With PBEsol on HSE06 bands + spin-orbit coupling, we obtain for monoclinic S2 Te1 (C2, #5) a spherically averaged electron mobility μn (300 K) of 19.84 cm2/V·s and an isotropically averaged hole mobility (T = 300 K) of 53.36 cm2/V·s. As measured, YTaO4 (P2/c) has a highest zone-centre phonon of 818 cm⁻¹ (M' (modified monoclinic), powder, Raman-active modes only, Raman spectroscopy). Calculations on M'-type YTaO4 with PET-MAD-S 1.6 (machine-learned potential) (remark: without LO-TO splitting) yield a highest Γ-point phonon frequency of 800 cm^-1.